[r²SCAN+rVV10] triclinic AgCu₂ZrCl₈ (space group P1̄, #2): theoretical bandgap = 0.41 eV
[hybrid DFT (HSE06)] AgSbSe3 (space group C2/m): theoretical bandgap = 0.00 eV
[DFT (r2SCAN)] hexagonal SrPd₂Ag₃ (space group P6/mmm, #191): theoretical bandgap = 0.00 eV
[GW (G0W0@r²SCAN)] antifluorite disodium sulfide (space group Fm3̄m, #225): theoretical bandgap = 4.73 eV
[hybrid DFT (HSE06)] monoclinic CH₇N₇O₄ (space group Pc, #7): theoretical bandgap = 3.66 eV
[DFT (r2SCAN)] orthorhombic Ni₂IrB (space group Cmcm, #63): theoretical bandgap = 0.00 eV
[GW (G0W0@r²SCAN)] wurtz-kesterite Ag₂ZnSiS₄: theoretical bandgap = 3.10 eV [measured: band gap = 3.28 eV (monoclinic, direct)]
[hybrid DFT (HSE06)] orthorhombic RbU₃O₉ (space group Cmmm, #65): theoretical bandgap = 2.81 eV
[hybrid DFT (HSE06)] monoclinic AgGaGe₂O₆ (space group C2/c, #15): theoretical bandgap = 2.75 eV
[hybrid DFT (HSE06)] triclinic HgIn₆Te₄ (space group P1̄, #2): theoretical bandgap = 0.00 eV
[DFT (r2SCAN)] monoclinic Sr₂CuAtO₆ (space group C2/m, #12): theoretical bandgap = 0.00 eV
[hybrid DFT (HSE06)] Sr3AlN3 (space group P21/c): theoretical bandgap = 2.84 eV
[DFT (r2SCAN)] tetragonal SrPdGaGe₂ (space group I4̄m2, #119): theoretical bandgap = 0.00 eV
[DFT (r2SCAN)] monoclinic RbP₂IO₈ (space group C2/m, #12): theoretical bandgap = 2.96 eV
[r²SCAN+rVV10] orthorhombic KPbGaTe₃ (space group Cmcm, #63): theoretical bandgap = 0.26 eV
[hybrid DFT (HSE06)] orthorhombic rubidium molybdenyl iodate (space group Pna2₁, #33): theoretical bandgap = 3.76 eV [measured: band gap = 3.1 eV (approximate)]
[hybrid DFT (HSE06)] monoclinic Na₃Sm₂SbTe₆ (space group C2/m, #12) (remark: 4f levels left out): theoretical bandgap = 2.20 eV
[hybrid DFT (HSE06)] Rb2NaAsCl6 (space group I4/m): theoretical bandgap = 4.06 eV
[hybrid DFT (HSE06)] CuAuAl2Se4 (space group I-42m): theoretical bandgap = 1.35 eV
[hybrid DFT (HSE06)] rhombohedral K₄Au₃I (space group R3̄m, #166): theoretical bandgap = 1.19 eV
[hybrid DFT (HSE06)] monoclinic K₃NpCl₇ (space group Cm, #8): theoretical bandgap = 3.21 eV
[DFT (r2SCAN)] monoclinic Au₃Zn₂Al₂ (space group C2/m, #12): theoretical bandgap = 0.00 eV
[hybrid DFT (HSE06)] monoclinic InRh₃Te₅ (space group P2/m, #10): theoretical bandgap = 0.00 eV
[hybrid DFT (HSE06)] Sc4Hf3ZrN8 (space group R-3m): theoretical bandgap = 0.00 eV